Calculated properties

We ran PBEsol on a single W adatom on one layer of pseudomorphic Ru on Ta(110) (remark: not checked against measurements; the adatom is metastable, as it's lower once it enters or rearranges the surface; it may sink or react before it hops; the adatom is partly embedded, or the surface buckles under it; the clean slab's structure differs between functionals; the added element's arrangement is assumed) and found that its adatom migration barrier for hopping in the most favourable direction is 0.520 eV.
When an O atom (in CO; bonded to C; accepting an H bond from N) of reacted CO (turned into CH2NO (with NH2 from the slab, on Si)) on amorphous Si2N2O with 1.7 NH2, 3.4 OH and 3.4 NH per nm² (coverage 0.85 per nm²) is calculated with PBEsol ΔSCF on r2SCAN+rVV10 geometries (remark: not checked against measurements; one small patch, and a learned potential made the glass; the surface is metastable, as it has a lower form; other products may be lower), the O 1s binding energy shift relative to O bonded to C in gas-phase CO is -6.46 eV.
When the band of the bend of NH bonded to two Si (mixed with the torsion of NH2 bonded to Si; the lower in wavenumber of 2 such; one mode per cell) at the reacting site after the step N-H* + HfCl4 → N-HfCl3* + HCl on β-Si3N4(0001) with 6.0 NH2/nm² and 6.0 NH/nm² (cell area 1.5 nm²) is calculated with rev-vdW-DF2 (remark: such values missed their lab check in r2SCAN+rVV10; the product may have lower forms), the harmonic vibrational frequency is 679 cm-1.
When a freestanding 2H-phase WSe2 monolayer with one W atom replaced by Mo under 2% in-plane biaxial compression is calculated with rev-vdW-DF2 (remark: a lower bound, as the guest's own compounds aren't counted; not checked against measurements), the E_f (q = 0, W-rich, μ_Mo = μ(bcc Mo)) is -0.38 eV and the E_f (q = 0, Se-rich, μ_Mo = μ(bcc Mo)) is -1.83 eV.
We ran rev-vdW-DF2 on Ag₁/h-BN monolayer (single adatom) (remark: the same calculation in r2SCAN+rVV10 missed its lab check on barriers; the search for paths was incomplete; the saddle is unconfirmed) and found that its adatom migration barrier for hopping in the most favourable direction is 0.003 eV.
When a 2-atom Nb cluster on Si(100)-(2×1), with one H on each dimer atom (lowest form found, including any reaction with the surface) is calculated with HSE06+D3(BJ)//r2SCAN+rVV10 (remark: the same calculation in r2SCAN+rVV10 missed its lab check; an atom lies within the surface; the lowest form lies wholly beneath the top layer; it reacts with the surface, and a lower structure may well be missing), the binding energy per atom relative to isolated adatoms (positive = bound) is 0.57 eV and the average binding energy per atom of the supported cluster, free-atom reference (positive = bound) is 4.88 eV.
When aqueous Ge-Si scission with the HF/H3O⁺ pair as the etchant (GeH2(SiH3)-SiH3 cluster for SiGe) (dissociative pathway, +3 explicit H2O, 1 M etchant preassociated) is calculated with ωB97M-V/SMD//B3LYP-D4 (remark: this method missed its lab check), the electronic complexation energy (reactant complex minus separated reactants) is -20.6 kJ/mol, the electronic energy of the first transition state relative to the separated reactants (Ge-Si breaks and 2 H transfers) is 139.4 kJ/mol, the electronic energy of the intermediate relative to the separated reactants (with the bond broken and nothing in its place) is 83.5 kJ/mol and the E_el(product complex) − E_el(separated reactants) is -35.7 kJ/mol.
We ran r2SCAN+rVV10 on the reaction O-H* + O-SiH3* → (O)2SiH2* + H2 (later ligand exchange; following O-H* + SiH3(NiPr2) → O-SiH3* + HNiPr2; the grafted Si is bonded to two O of the surface) on hydroxylated monoclinic HfO2(-111), with 2.3 terminal OH and 2.3 bridging OH per nm² (1.31 nm² cell) (remark: the saddle covers only a later part of the step; charges from the smooth valence density) and found that its net Bader charge of the reacting Hf at the TS is 2.65 e, its net Bader charge of the reacting O at the TS is -1.23 e and its net Bader charge of the reacting Si at the TS is 2.93 e.